{"compound": "low-cristobalite SiO2 (101) facet terminated by single silanols at 4.9/nm²", "system": "C atom (in C3H7ClSi; bonded to 3 H and C) of the adsorbed product of the step O-Si(nPr)Cl2* + H → O-Si(nPr)Cl* + HCl (earlier: Si(nPr)Cl3 binds at O-H and loses Cl as HCl), adsorption density 0.61 nm⁻²", "method": "HSE06 ΔSCF on r²SCAN+rVV10 geometries", "remark": "its lab check passed, but had no case like this; the product may have lower forms", "E_B(C 1s) (adsorbate-free surface E_vac = 0, calibrated to one experimental line) [eV]": 290.14}